Computed values

Calculations on NaTh3 (Pm-3m) with r2SCAN+SOC yield an average DOS within approximately ±0.4 eV of the Fermi level of 1.290 states/eV per atom.
With DFT (PBEsol), we obtain for Zn substituting for Co in hcp Co (P63/mmc) (4.17% Zn) an average DOS within approximately ±0.4 eV of the Fermi level of 0.985 states/eV per atom, a DOS spin polarization near E<sub>F</sub> of -47.23 %, a net spin magnetic moment per cell of 35.61 μB and a largest local magnetic moment (spin contribution) of 1.635 μB.
With DFT (r2SCAN), we obtain for the point defect Pt<sub>Cu</sub> (next to 3 Ag and 8 Al) in AgAl<sub>6</sub>CoCu<sub>2</sub> (No. 156) (1 out of 6) an average DOS within approximately ±0.4 eV of the Fermi level of 0.199 states/eV per atom.
Calculations on In8N2SbPAs4 (P1) with DFT (PBE) yield an average DOS within approximately ±0.4 eV of the Fermi level of 0.163 states/eV per atom.
With PBE+D3(BJ), we obtain for a neutral Nb vacancy in VNbSe4 (P-6m2) (24-atom cell) an average DOS within approximately ±0.4 eV of the Fermi level of 0.539 states/eV per atom, a DOS spin polarization near E<sub>F</sub> of -14.02 %, a net spin magnetic moment per cell of 3.127 μB and a largest local magnetic moment (spin contribution) of 0.814 μB.
With DFT (LDA), we obtain for the neutral point defect V<sub>Ge</sub> in GeMoSi (No. 107) (27-atom supercell) an average DOS within approximately ±0.4 eV of the Fermi level of 0.389 states/eV per atom.
With WC, we obtain for CoNbRuTi (No. 74) an average DOS within approximately ±0.4 eV of the Fermi level of 0.830 states/eV per atom, a DOS spin polarization near E<sub>F</sub> of 17.24 % and a largest local magnetic moment (spin contribution) of 1.259 μB.
With optB88-vdW, we obtain for NbO<sub>4</sub>W (No. 187) (remark: doubtful) an average DOS within approximately ±0.4 eV of the Fermi level of 0.323 states/eV per atom.
Calculations on the point defect C<sub>N</sub> (next to 3 Hf and 3 Zr) in HfN<sub>2</sub>Zr (No. 12) (doped with 25% carbon) with r2SCAN+SOC yield an average DOS within approximately ±0.4 eV of the Fermi level of 0.270 states/eV per atom.
With DFT (PBEsol), we obtain for Heusler MnNi<sub>2</sub>Sn an average DOS within approximately ±0.4 eV of the Fermi level of 0.652 states/eV per atom, a DOS spin polarization near E<sub>F</sub> of -26.17 % and a largest local magnetic moment (spin contribution) of 3.464 μB.
With DFT (PBE), we obtain for the point defect Cl<sub>Se</sub> in a sheet of S<sub>2</sub>Se<sub>2</sub>SnZr (doped with 12.5% chlorine) an average DOS within approximately ±0.4 eV of the Fermi level of 0.126 states/eV per atom.
Calculations on a neutral Co vacancy in B2 CoAl (Pm-3m) (32-atom cell) with DFT (PBE) yield an average DOS within approximately ±0.4 eV of the Fermi level of 0.463 states/eV per atom, a DOS spin polarization near E<sub>F</sub> of 2.03 % and a largest local magnetic moment (spin contribution) of 0.114 μB.